Calculated properties

According to r2SCAN meta-GGA, a neutral native Zr interstitial (Zr<sub>i</sub>) in tetragonal ordered BaZr<sub>0.5</sub>Ti<sub>0.5</sub>O<sub>3</sub> in P4mm (simulation box of 30 atoms) has a maximum change in position of a host atom of 0.604 Å. At the r2SCAN meta-GGA level, a neutral Sn vacancy (site 1 of 4) in SnSi2 in Pm (24-atom cell) shows a maximum change in position of a host atom of 2.909 Å. At the r2SCAN meta-GGA level, a neutral Sb interstitial in Sc10Ga3Sb3 in P-62m (32-atom cell) shows a maximum change in position of a host atom of 3.495 Å. At the r2SCAN meta-GGA level, a neutral native Sn interstitial (Sn<sub>i</sub>) in tetragonal AuSn<sub>5</sub>Sb<sub>4</sub> (gold tin antimonide) in I4/mmm (simulation box of 30 atoms) (remark: doubtful: a reported test of magnetic order or of stability may not show what is said of it) shows a maximum change in position of a host atom of 2.612 Å. According to r2SCAN meta-GGA, a neutral missing Zr atom (VZr) (15-fold site) in orthorhombic Zr<sub>3</sub>ZnN (zirconium zinc nitride) in Cmcm (simulation box of 30 atoms) has a maximum change in position of a host atom of 0.164 Å. At the r2SCAN meta-GGA level, a neutral interstitial B atom (B<sub>i</sub>) in tetragonal intermetallic Sc<sub>2</sub>HfIr<sub>9</sub> in P4/mmm (simulation box of 24 atoms) shows a maximum change in position of a host atom of 0.142 Å. According to r2SCAN meta-GGA, a neutral native Ge interstitial (Ge<sub>i</sub>) in monoclinic GeSi<sub>2</sub> in Pm (simulation box of 24 atoms) has a maximum change in position of a host atom of 1.296 Å. According to r2SCAN meta-GGA, a neutral interstitial O atom (O<sub>i</sub>) in monoclinic Cs<sub>3</sub>IrF<sub>6</sub> (cesium iridium fluoride) in C2/m (simulation box of 30 atoms) has a maximum change in position of a host atom of 2.452 Å. At the r2SCAN meta-GGA level, a neutral native Zr interstitial (Zr<sub>i</sub>) in hexagonal Zr<sub>3</sub>VC<sub>2</sub> (zirconium vanadium carbide) in P6<sub>3</sub>/mmc (simulation box of 36 atoms) (remark: not the ground state) shows a maximum change in position of a host atom of 0.711 Å. At the r2SCAN meta-GGA level, a neutral P antisite on the Pt site (PPt) (11-fold site) in tetragonal Pt<sub>5</sub>CdP (platinum cadmium phosphide) in P4/mmm (simulation box of 28 atoms) shows a maximum change in position of a host atom of 0.234 Å. At the r2SCAN meta-GGA level, a neutral interstitial O atom (O<sub>i</sub>) in orthorhombic intermetallic Ta<sub>2</sub>Rh<sub>3</sub> in Fdd2 (simulation box of 30 atoms) shows a maximum change in position of a host atom of 0.383 Å. According to HSE06 hybrid DFT, a neutral native Cd interstitial (Cd<sub>i</sub>) in trigonal CdGeTeO<sub>6</sub> in P312 (simulation box of 27 atoms) has a maximum change in position of a host atom of 2.796 Å. At the r2SCAN meta-GGA level, a neutral interstitial H atom (H<sub>i</sub>) in tetragonal Sr<sub>2</sub>Zn<sub>3</sub>Al<sub>4</sub>Si (strontium zinc aluminum silicide) in P-4m2 (simulation box of 30 atoms) shows a maximum change in position of a host atom of 0.115 Å. At the r2SCAN meta-GGA level, a neutral interstitial Ar atom (Ar<sub>i</sub>) in monoclinic RbGeF<sub>2</sub>Cl in P2<sub>1</sub>/m (simulation box of 40 atoms) shows a maximum change in position of a host atom of 2.302 Å. At the r2SCAN meta-GGA level, a neutral native In interstitial (In<sub>i</sub>) in monoclinic In<sub>2</sub>GaAl<sub>3</sub>P<sub>6</sub> (indium gallium aluminum phosphide) in Pm (simulation box of 24 atoms) shows a maximum change in position of a host atom of 2.192 Å. According to r2SCAN meta-GGA, a neutral interstitial Li atom (Li<sub>i</sub>) in trigonal Cs<sub>3</sub>H<sub>2</sub>F in P-3m1 (simulation box of 24 atoms) has a maximum change in position of a host atom of 0.740 Å. At the r2SCAN meta-GGA level, a neutral native P interstitial (P<sub>i</sub>) in hexagonal LiSrP (lithium strontium phosphide) in P6<sub>3</sub>/mmc (simulation box of 24 atoms) shows a maximum change in position of a host atom of 1.008 Å. According to r2SCAN meta-GGA, a neutral native P interstitial (P<sub>i</sub>) in orthorhombic ordered GaP<sub>0.875</sub>As<sub>0.125</sub> in Fmm2 (simulation box of 32 atoms) has a maximum change in position of a host atom of 0.723 Å. According to r2SCAN meta-GGA, a neutral Pd-on-Mg antisite (14-fold site) in Mg3Pd4Al in I4/mmm (32-atom cell) has a maximum change in position of a host atom of 0.060 Å. At the r2SCAN meta-GGA level, a neutral native Mg interstitial (Mg<sub>i</sub>) in orthorhombic intermetallic Mg<sub>2</sub>Ag<sub>5</sub>Cu in Pbam (simulation box of 32 atoms) (remark: doubtful: a label or description may not fit the structure that was computed) shows a maximum change in position of a host atom of 2.108 Å. According to r2SCAN meta-GGA, a neutral H interstitial in zinc-blende BePo in F-43m (32-atom cell) has a maximum change in position of a host atom of 0.020 Å. According to r2SCAN meta-GGA, a neutral interstitial O atom (O<sub>i</sub>) in tetragonal intermetallic PtCu<sub>8</sub> in I4/mmm (simulation box of 27 atoms) has a maximum change in position of a host atom of 0.180 Å. According to GGA-PBEsol, a neutral interstitial C atom (C<sub>i</sub>) in rhombohedral Cr<sub>3</sub>N<sub>2</sub> (chromium nitride) in R-3c (simulation box of 40 atoms) has a maximum change in position of a host atom of 0.113 Å. At the r2SCAN meta-GGA level, a neutral native Al interstitial (Al<sub>i</sub>) in rhombohedral ordered In<sub>0.75</sub>Al<sub>0.25</sub>P in R-3m (simulation box of 32 atoms) shows a maximum change in position of a host atom of 0.439 Å.